We ran r2SCAN+rVV10 on PbSb2Te4 [R-3m] (evaluated at temperature T = 300 K) and found that its κ-weighted median phonon group velocity for transport along the least conductive direction is 0.92 km s⁻¹ and its median heat-carrier lifetime in the least thermally conductive direction is 32 ps. We ran r2SCAN + spin-orbit coupling on Sr3Li4Sb4 [Immm] (remark: The undoped crystal's own electrons and holes change the coefficient by 10 μV/K or more up to 10²⁰ per cm³ at 300 K, up to 10²¹ at 600 K and up to 10²¹ at 900 K, and the second set's often at heavier doping and lower temperature too. Those values, of which some even have their sign reversed, hang on the overlap, and on giving electrons and holes the same relaxation time. r2SCAN can close a real gap. HSE06 gives these bands no gap) and found that its intrinsic a-axis thermopower at room temperature is 34 μV K⁻¹, its intrinsic a-axis thermopower at 600 K is 63 μV K⁻¹, its intrinsic a-axis thermopower at 900 K is 80 μV K⁻¹, its b-axis Seebeck coefficient α_b (undoped, T = 300 K) is -25 μV K⁻¹, its b-axis Seebeck coefficient α_b (undoped, T = 600 K) is -44 μV K⁻¹ and its b-axis Seebeck coefficient α_b (undoped, T = 900 K) is -58 μV K⁻¹.